First-principles data

According to r²SCAN+rVV10, TiP<sub>2</sub>S<sub>6</sub> (Fdd2) has an E<sub>f</sub> of -0.69 eV/atom.

According to r²SCAN, Y2Rh6SiB (Fm-3m) has an E<sub>f</sub> of -0.79 eV/atom.

According to r²SCAN, Mg<sub>2</sub>Pd<sub>5</sub>As (Pbam) has a Pd–As nearest-neighbor distance of 2.56 angstrom and a Mg–Pd nearest-neighbor distance of 2.68 angstrom.

According to r²SCAN, Sc<sub>2</sub>Co<sub>3</sub>Rh (P6<sub>3</sub>/mmc) has a wavelength of the reflectance dip of 680 nm and a reflectance R(λ<sub>dip</sub>) of 55 %.

According to r²SCAN+rVV10, SrBiCuSe<sub>3</sub> (P2<sub>1</sub>/m) has a computed minimum vertical gap between the valence and conduction bands of 0.96 eV and a computed fundamental gap including spin–orbit effects of 0.35 eV.

According to r²SCAN, BaCuSn<sub>2</sub>S<sub>4</sub> (Cmcm) has a real part of the relative permittivity at 633 nm of 8.8 and an ε″(633 nm) of 2.9.

According to r²SCAN shifted to the HSE06 gap, BaSi<sub>2</sub>P<sub>2</sub> (P4<sub>2</sub>mc) has a zero-frequency electronic refractive index of 3.10, an ε<sub>∞</sub> of 9.60, a refractive index at 589 nm of 3.76, an optical birefringence (λ → ∞) of 0.179, a birefringence value (Δn) at λ = 589 nm of 0.262 and a photon energy at which the direct absorption coefficient reaches 1 μm⁻¹ of 2.02 eV.

At the r²SCAN level, MgIn2 (C2/m) shows an unscreened Drude plasma energy of 8.37 eV, a minimum principal-axis bare plasma energy ħω_p,min of 7.50 eV, a first (lowest) plasmon energy of 11.25 eV, a Q<sub>LSP</sub> (−ε′/ε″) at 633 nm of 2.7, a solar energy absorption of an opaque layer of 10 % and a visible light transmittance of a 10 nm film of 16 %.

At the r²SCAN+U+rVV10 level, Cu(OH)Cl (P21/c) shows a mean local plus induced spin moment per Cu atom of 1 Bohr magnetons.

At the r²SCAN+rVV10 level, RbLiPb<sub>2</sub>Br<sub>6</sub> (R3) shows an E<sub>f</sub> of -1.33 eV/atom.

According to r²SCAN, Ta<sub>2</sub>CrCo<sub>3</sub> (R-3m) has an Im ε<sub>inter</sub> at ħω = 0.5 eV of 110, an Im ε<sub>inter</sub> at ħω = 0.75 eV of 67, an Im ε<sub>inter</sub> at ħω = 1 eV of 43, an Im ε<sub>inter</sub> at ħω = 1.25 eV of 36, an Im ε<sub>inter</sub> at ħω = 1.5 eV of 35 and an Im ε<sub>inter</sub> at ħω = 2 eV of 31.

At the r²SCAN level, RbLu(SeO<sub>4</sub>)<sub>2</sub> (P-3) shows an electron occupation of the 4p subshell per selenium atom of 1.4, a DOS-weighted average of E − E<sub>VBM</sub> over occupied Se 4p states of -5.16 eV, an electron occupation of the 2p subshell per oxygen atom of 4.9 and a DOS-weighted average of E − E<sub>VBM</sub> over occupied O 2p states of -1.94 eV.

At the r²SCAN level, La<sub>4</sub>RhSn (P2<sub>1</sub>/m) shows a computed band gap of 0.00 eV.

According to r²SCAN+U, Fe2P5O16 (P2/c) has an average volume per atom of 13.8 Å3/atom.

At the r²SCAN level, Ni2CuGa2 (P4/mbm) shows a bulk resistivity times mean free path along the axis where the product is largest of 15.7 ×10⁻¹⁶ Ω m².

According to r²SCAN, RbGd(SO<sub>4</sub>)<sub>2</sub>·H<sub>2</sub>O (P2<sub>1</sub>/c) has a ⟨q<sub>Bader</sub>⟩(Rb) of 0.91 e, a ⟨q<sub>Bader</sub>⟩(Gd) of 2.33 e, a ⟨q<sub>Bader</sub>⟩(H) of 0.64 e, a ⟨q<sub>Bader</sub>⟩(S) of 4.09 e and a ⟨q<sub>Bader</sub>⟩(O) of -1.41 e.

According to r²SCAN, Nb<sub>2</sub>RhAu (P4/mmm) has a Nb–Rh nearest-neighbor distance of 2.77 angstrom and a nearest-neighbour spacing d(Au–Au) of 2.83 angstrom.

According to r²SCAN, La<sub>2</sub>Pd<sub>6</sub>GeB (R-3m) has an E<sub>f</sub> of -0.76 eV/atom.

At the r²SCAN+rVV10 level, C<sub>13</sub>H<sub>10</sub>O<sub>3</sub>S<sub>4</sub> (P-1) shows a conduction-band density-of-states effective mass of 9.5 m0, an electron effective density of states (Nc) at room temperature of 7.3e+20 cm⁻³, an energy offset of the second conduction band from the first of 0.12 eV, a hole mass of 4.7 m0, a valence band DOS mass of 3.7 m0 and an effective DOS N<sub>v</sub> (T = 300 K) of 1.8e+20 cm⁻³.

At the r²SCAN+U+rVV10 level, (NH4)2Be2NiF8·6H2O (P21/c) shows an electron occupation of the 2p subshell per nitrogen atom of 4.2, a DOS-weighted average of E − E<sub>VBM</sub> over occupied N 2p states of -6.98 eV, an electron occupation of the 1s subshell per hydrogen atom of 0.4, a DOS-weighted average of E − E<sub>VBM</sub> over occupied H 1s states of -7.16 eV, an electron occupation of the 3d subshell per nickel atom of 8.2 and a DOS-weighted average of E − E<sub>VBM</sub> over occupied Ni 3d states of -1.63 eV.

At the r²SCAN level, HfIn (C2/m) shows a principal EFG component V<sub>zz</sub> at the Hf site of 12.5 ×10²¹ V/m², a η<sub>Q</sub>(Hf) of 1, an unsigned quadrupole coupling constant (QCC) of Hf of 1016 MHz, a maximum hafnium nuclear quadrupole resonance (NQR) frequency of 194 MHz, a principal EFG component V<sub>zz</sub> at the In site of -16.2 ×10²¹ V/m² and a η<sub>Q</sub>(In) of 0.31.

According to r²SCAN, Sc<sub>2</sub>NiAl (P4/mmm) has a volume-normalised absorption cross-section of a small spherical particle in water over 400–700 nm of 15 μm²/μm³ and a volume-normalised absorption cross-section of a small spherical particle in water over 700–1350 nm of 7.7 μm²/μm³.

According to r²SCAN+U+rVV10, Rb<sub>3</sub>Fe<sub>2</sub>Cl<sub>9</sub> (P-3m1) has a conduction-band density-of-states effective mass of 5.7 m0, an electron effective density of states (Nc) at room temperature of 3.4e+20 cm⁻³, a splitting between the lowest CB and the next like-spin CB of 0.05 eV, a hole mass of 2.5 m0, a valence band DOS mass of 6.8 m0 and an effective DOS N<sub>v</sub> (T = 300 K) of 4.4e+20 cm⁻³.

At the r²SCAN level, V<sub>6</sub>CrGe (Amm2) shows a principal EFG component V<sub>zz</sub> at the Cr site of -3.16 ×10²¹ V/m², a η<sub>Q</sub>(Cr) of 0.25, an unsigned quadrupole coupling constant (QCC) of Cr of 11.5 MHz, a maximum chromium nuclear quadrupole resonance (NQR) frequency of 5.79 MHz, a principal EFG component V<sub>zz</sub> at the Ge site of -2.37 ×10²¹ V/m² and a η<sub>Q</sub>(Ge) of 0.46.